First-principles data

Calculations on GaSc2N3 [P21/m, no. 11] with HSE (remark: doubtful: it includes the strain energy of another functional's geometry) yield a formation energy of -1.41 eV atom⁻¹.
With r²SCAN+rVV10, we obtain for GaHgBr [P3m1, no. 156] a formation energy of -0.39 eV atom⁻¹.
Calculations on WMo2H3 [Cmcm, no. 63] with r²SCAN-L yield a formation energy of 0.05 eV atom⁻¹.
With N12, we obtain for NiZr2Si [P21/m, no. 11] a formation energy of -0.86 eV atom⁻¹.
Calculations on BiKS2 [P-3m1, no. 164] with HSE yield a formation energy of -0.78 eV atom⁻¹.
With r²SCAN, we obtain for ScHf4Cu [P4/mmm] a formation energy of -0.03 eV atom⁻¹.
Calculations on AlCr6Ge [Pm-3, no. 200] with GGA-PBEsol yield a formation energy of -0.13 eV atom⁻¹.
Calculations on NaBC [P63/mmc, no. 194] with PET-OMAD-S (machine-learned potential) yield a formation energy of -0.03 eV atom⁻¹.
With PBEsol+D3(BJ), we obtain for Ga4HgAs4Se [R3m, no. 160] (remark: doubtful: it includes the strain energy of another functional's geometry) a formation energy of -0.23 eV atom⁻¹.
Calculations on SnRbSb [P3m1, no. 156] with PBEsol+D3 yield a formation energy of -0.33 eV atom⁻¹.
Calculations on HgMgS2 [R-3m, no. 166] with N12 yield a formation energy of -0.62 eV atom⁻¹.
Calculations on Pt3Ru6Nb2Ta [C2/m, no. 12] with MACE-MPA-0 (machine-learned potential) yield a formation energy of -0.41 eV atom⁻¹.